crystal & space group & case & functional & minimum Ti–As interatomic distance in charge state +1 [Å] & magnitude of the Ti displacement from its lattice site for defect charge +1 [Å] & minimum Ti–As interatomic distance in charge state 0 [Å] & magnitude of the Ti displacement from its lattice site for defect charge 0 [Å] \\
\hline
In3AlAs4 & P-43m & Ti on Al's site, an ordered alloy & DD-RSH-CAM & 2.47 & 0.01 & 2.55 & 0.01 \\